thermal ALD of CuAl on Al/Cu-terminated η2-CuAl(001) (axes b < c < a) from Cu(hfac)2, then AlCl3, then H2, doses: 10 Pa for 2 s then 100 Pa for 10 s then 100 Pa for 10 s, with 5 s purges, hfac: hexafluoroacetylacetonate by a mean-field microkinetic model on RPBE//rev-vdW-DF2 (worse than guessing on published processes) (remark: this model missed its lab check; the precursor already loosens a ligand as it lands; the model has no sink for the precursor's carbon, so any that stays limits growth; saturation is unsure, as dense layers rebuild the surface; no growth of CuAl, with solid C favoured; that may be false, as this functional puts deposition too far uphill; not yet steady) → net Al growth per cycle at 300 °C 0.00 atoms/nm², net Cu growth per cycle at 300 °C 0.00 atoms/nm²
thermal ALD of CuAl2 on Al/Cu-terminated θ-CuAl2(101) from Cu(hfac)(vtms), then Al(N(CH3)2)3, then H2, doses: 10 Pa for 2 s then 100 Pa for 10 s then 100 Pa for 10 s, with 5 s purges, hfac: hexafluoroacetylacetonate, vtms: vinyltrimethylsilane, SiC5H12 by a mean-field microkinetic model on RPBE//rev-vdW-DF2 (worse than guessing on published processes) (remark: this model missed its lab check; the precursor already loosens a ligand as it lands; the model has no sink for the precursor's carbon, so any that stays limits growth; saturation is unsure, as dense layers rebuild the surface; no growth of CuAl2, with solid C favoured; that may be false, as this functional puts deposition too far uphill) → net Al growth per cycle at 100 °C 0.00 atoms/nm², net Cu growth per cycle at 100 °C 0.00 atoms/nm², net Al growth per cycle at 200 °C 0.00 atoms/nm², net Cu growth per cycle at 200 °C 0.00 atoms/nm²
thermal ALD of RuAl on Al/Ru-terminated RuAl(110) from Ru(acac)2(CO)2, then Al(C2H5)3, doses: 10 Pa for 2 s then 100 Pa for 10 s, with 5 s purges, acac: acetylacetonate by a mean-field microkinetic model on rev-vdW-DF2 (worse than guessing on published processes) (remark: this model missed its lab check; the model has no sink for the precursor's carbon, so any that stays limits growth; no growth of RuAl, with solid Al2O3 favoured; that may be false, as this functional puts deposition too far uphill; not yet steady) → net Al growth per cycle at 200 °C 0.040 atoms/nm², net Ru growth per cycle at 200 °C 0.00 atoms/nm²
thermal ALD of Ni2Al3 on an aluminum-terminated Ni2Al3(10-11) substrate with bis(cyclopentadienyl)nickel as the precursor followed by AlH(CH3)2 as the co-reactant, doses: 10 Pa for 2 s then 100 Pa for 10 s, with 5 s purges by a mean-field microkinetic model on RPBE//rev-vdW-DF2 (worse than guessing on published processes) (remark: this model missed its lab check; the model has no sink for the precursor's carbon, so any that stays limits growth; the cycles deposit an excess of the co-reactant's metal, with solid C favoured; the co-reactant alone keeps depositing its own metal; not yet steady) → net Al growth per cycle at 300 °C 6000 atoms/nm², net Ni growth per cycle at 300 °C 0.00 atoms/nm²
thermal atomic layer deposition of ZrAl3 on the Al-terminated (110) surface of D0₂₃ ZrAl3 using sequential ZrBr4, AlI3 and H2 pulses, doses: 10 Pa for 2 s then 100 Pa for 10 s then 100 Pa for 10 s, with 5 s purges by a mean-field microkinetic model on RPBE//rev-vdW-DF2 (worse than guessing on published processes) (remark: this model missed its lab check; saturation is unsure, as dense layers rebuild the surface; etching; that may be false, as this functional puts deposition too far uphill; the amount may depend on the film's assumed reach) → net Al growth per cycle at 300 °C -11 atoms/nm², net Zr growth per cycle at 300 °C -3.8 atoms/nm², net Al growth per cycle at 400 °C -11 atoms/nm², net Zr growth per cycle at 400 °C -3.8 atoms/nm²
thermal ALD of NiAl on Al/Ni-terminated NiAl(110) from Ni(dmap)2, then AlH(CH3)2, doses: 10 Pa for 2 s then 100 Pa for 10 s, with 5 s purges, dmap: 1-dimethylamino-2-propoxide by a mean-field microkinetic model on rev-vdW-DF2 (worse than guessing on published processes) (remark: this model missed its lab check; growth from the precursor alone may be false; the model has no sink for the precursor's carbon, so any that stays limits growth; saturation is unsure, as dense layers rebuild the surface; no growth of NiAl, with solid C favoured; that may be false, as this functional puts deposition too far uphill; a gap in growth may be false, as a full layer can jam in the model) → net Al growth per cycle at 100 °C 0.00 atoms/nm², net Ni growth per cycle at 100 °C 0.022 atoms/nm²